Nb3Ir2Si3 (space group Cmcm) (non-spin-polarized) was studied in PBE, where its crystallographic density Dx equals 10.10 g cm⁻³, its cohesive energy equals 6.90 eV/atom and its DOS at EF equals 0.53 per eV per atom.
LiCo2O4 (space group Imma) (element: Co) was studied in PBEsol+U+V, where its average linear-response Hubbard U equals 8.75 eV, its average metal–ligand intersite Hubbard V from linear response equals 1.23 eV and its d-projected weight at the valence-band maximum (VBM) within PBEsol+U+V equals 4 %.
CsCuZrTe3 (space group P21/m) was studied in r²SCAN+rVV10, where its formation energy from the elements equals -0.97 eV/atom.
CaEu4Br4F6 (space group I4/mmm) was studied in r2SCAN, where its formation energy from the elements equals -3.46 eV/atom.